RbCsO [#216] / SevenNet-0 (machine-learned potential) (remark: without LO-TO splitting) / maximum zone-center phonon frequency (no LO-TO splitting): 114 cm-1
NaBaLaBr6 [#143] / GGA-PBEsol (remark: without LO-TO splitting) / maximum zone-center phonon frequency (no LO-TO splitting): 142 cm-1
V4NiPd [Cmmm], +3% biaxial strain in the (001) plane, other dimensions held / GGA-PBEsol (remark: without LO-TO splitting) / maximum zone-center phonon frequency (no LO-TO splitting): 270 cm-1
TlAlPAs [#160] / GGA-PBEsol (remark: without LO-TO splitting) / maximum zone-center phonon frequency (no LO-TO splitting): 408 cm-1
TlAsSe2 [#160] / LC-ωPBE+SOC (remark: without LO-TO splitting) / maximum zone-center phonon frequency (no LO-TO splitting): 248 cm-1
YScRuAg [#99] / HSE06 (remark: without LO-TO splitting) / maximum zone-center phonon frequency (no LO-TO splitting): 266 cm-1
vanadium digermanide [#139], under +3.6% shear between [001] and [110] / r²SCAN (remark: without LO-TO splitting) / maximum zone-center phonon frequency (no LO-TO splitting): 253 cm-1
Hg3Se2Te [#156] / PET-OMat-S (machine-learned potential) (remark: without LO-TO splitting) / maximum zone-center phonon frequency (no LO-TO splitting): 158 cm-1